Computed values

## cobalt monosilicide (P213, No. 198), Br at a vacancy trap on the Si sublattice, Br coordination: 7 Co + 6 Si
r²SCAN results
remark: not checked against measurements; the small cell strains the interstitial, raising its energy
binding energy of interstitial bromine to the vacancy excluding ZPE (positive for attraction): 8.21 eV
Eb of interstitial Br to the vacancy (with ZPE, Eb > 0 for attraction): 8.22 eV

## iridium monosilicide (Pnma, No. 62), Br at a vacancy trap on the Si sublattice, Br coordination: 6 Ir + 4 Si
r²SCAN+rVV10 on rescaled r²SCAN geometries results
remark: not checked against measurements; the lowest interstitial has a host atom off its site, which may take a high barrier to reach; the small cell strains the interstitial, raising its energy
binding energy of interstitial bromine to the vacancy excluding ZPE (positive for attraction): 5.45 eV
zero-point-corrected vacancy binding energy E_bind of interstitial Br (ZPE from r2SCAN, positive when binding is favorable): 5.46 eV

## OsAl (Pm-3m, No. 221), Br at a vacancy trap on the Al sublattice, Br coordination: 8 Os + 6 Al
r²SCAN results
remark: not checked against measurements; the small cell strains the interstitial, raising its energy; the lone vacancy reconstructs, with one Os atom moved from its own site to a site of Al
binding energy of interstitial bromine to the vacancy excluding ZPE (positive for attraction): 5.90 eV
Eb of interstitial Br to the vacancy (with ZPE, Eb > 0 for attraction): 5.93 eV